[rev-vdW-DF2] reaction H2* + Br* → HBr* + H* on Al-terminated γ-TiAl(110) (remark: this method missed its lab check; only an estimate, as no saddle converged): reaction barrier referenced to the separately adsorbed reactants = 1.51 eV
[r2SCAN] InGaZnO4 (amorphous, quench rate = 270 K/ps), O atom (bonded to 3 In; 3.64 Å from the defect) at interstitial H (charge -1; as a hydroxyl; nearest metals Ga at 2.6 Å, Zn at 2.6 Å, Ga at 2.7 Å, Zn at 2.7 Å and In at 3.0 Å) (remark: not checked against measurements; a learned potential made the glass; it may ionize in a larger cell; metals trap two of the electrons, and in HSE06 such forms are almost never as stable as charge +1; includes a lasting rearrangement of the glass; without the cell's charged background, about 0.2 eV higher per unit of positive charge; with the core hole its sign may differ): initial-state O 1s core-level binding energy shift relative to the O average in the defect-free film = -0.67 eV, initial-state chemical shift of the O 1s XPS binding energy from the same atom's defect-free value = -0.41 eV